Calculated properties

Task: estimate the M11 result for orthorhombic ordered In<sub>0.25</sub>Al<sub>0.75</sub>P [Amm2].
Answer: calculated E<sub>g</sub>^dir 6.280 eV

Q: What does revTPSS give for cubic ordered Sr<sub>0.5</sub>Ca<sub>0.5</sub>Sc<sub>2</sub>O<sub>4</sub> [F-43m] (biaxially strained by +2.25% in the (110) plane)?
A: The calculated E<sub>g</sub>^dir is 4.004 eV.

Task: estimate the HSE06 result for InAl3P2Sb2 [Cm].
Answer: calculated E<sub>g</sub>^dir 1.728 eV and directionally averaged hole effective mass (harmonic mean) 0.226 m_0

Q: What does HSE06 give for orthorhombic BeHg<sub>3</sub>SeTe<sub>3</sub> [Pmm2]?
A: The calculated E<sub>g</sub>^dir is 0.570 eV.

Task: estimate the PBEsol result for trigonal Sr<sub>2</sub>CN<sub>2</sub>F<sub>2</sub> [P-3m1].
Answer: calculated E<sub>g</sub>^dir 3.755 eV

Q: What does r2SCAN give for monoclinic strontium tungstate [P2/c]?
A: The calculated E<sub>g</sub>^dir is 3.890 eV.

Q: What does evGW0@PBEsol give for AuNCO [Cmcm]?
A: The calculated E<sub>g</sub>^dir is 2.238 eV.

Task: estimate the HSE06 result for monoclinic MgCaAsO<sub>4</sub>F [C2/c] (at 12 gigapascals).
Answer: calculated E<sub>g</sub>^dir 6.898 eV

Task: estimate the HSE06 result for monoclinic NbPb<sub>2</sub>YO<sub>6</sub> [C2/m].
Answer: calculated E<sub>g</sub>^dir 3.240 eV

Experiment gives GeO2 (rutile, P42/mnm) a band gap of 4.68 eV.
Task: estimate the HSE06 result for cristobalite-type germanium dioxide [P4<sub>1</sub>2<sub>1</sub>2].
Answer: calculated E<sub>g</sub>^dir 5.496 eV

Q: What does WC give for orthorhombic Au<sub>2</sub>RbPSe<sub>4</sub> [I222] (at 1.5 gigapascals) (remark: doubtful: it relaxed to a cell whose proportions differ from the given one's by over 8%)?
A: The calculated E<sub>g</sub>^dir is 0.127 eV.

Q: What does DSH give for CsRbNa2Se2 [P4mm]?
A: The calculated E<sub>g</sub>^dir is 3.963 eV.